Compound; Space group; Case; Functional; Result
hexagonal Ba₄CuPdZn₂; P6̄m2; (112̄0) face, t_film = 4.5 Å; r²SCAN; "average nearest-neighbor distance ⟨dNN⟩ 2.795 Å; film thickness (nucleus to nucleus) 2.985 Å; minimum interatomic distance 2.425 Å"
RuPt2Au; R-3m; (11-20) surface, 8.3 Å film; r²SCAN; "average nearest-neighbor distance ⟨dNN⟩ 2.632 Å; film thickness (nucleus to nucleus) 7.193 Å; minimum interatomic distance 2.466 Å"
tetragonal Nb₃Si₂; P4/mbm; (101) face, t_film = 9.3 Å; r²SCAN; "average nearest-neighbor distance ⟨dNN⟩ 2.516 Å; film thickness (nucleus to nucleus) 8.575 Å; minimum interatomic distance 2.368 Å"
rhombohedral GaNiRh₂Sc₄; R3̄m; (101̄0) face, t_film = 3.9 Å; r²SCAN; "average nearest-neighbor distance ⟨dNN⟩ 2.520 Å; film thickness (nucleus to nucleus) 3.015 Å; minimum interatomic distance 2.353 Å"
orthorhombic CHf₂N₂Zr; Immm; (010) face, t_film = 11.4 Å; r²SCAN; "average nearest-neighbor distance ⟨dNN⟩ 2.229 Å; film thickness (nucleus to nucleus) 9.236 Å; minimum interatomic distance 2.146 Å"
tetragonal PdRh₄Ti₅; P4/mmm; (101) face, t_film = 11.5 Å; r²SCAN; "average nearest-neighbor distance ⟨dNN⟩ 2.562 Å; film thickness (nucleus to nucleus) 10.38 Å; minimum interatomic distance 2.465 Å"
tetragonal Pt₅Rh; P4/mmm; (110) face, t_film = 3.9 Å; r²SCAN; "average nearest-neighbor distance ⟨dNN⟩ 2.671 Å; film thickness (nucleus to nucleus) 1.909 Å; minimum interatomic distance 2.587 Å"
GaO₂V; -; film, in (112̄0) orientation,, ~8 Å thick, indexed on the ordered crystal's axes, outermost Ga replaced by In; PBEsol; "average nearest-neighbor distance ⟨dNN⟩ 1.948 Å; vertical height h between the lowest and highest atoms 7.225 Å; substituent–host NN distance in the slab 2.287 Å"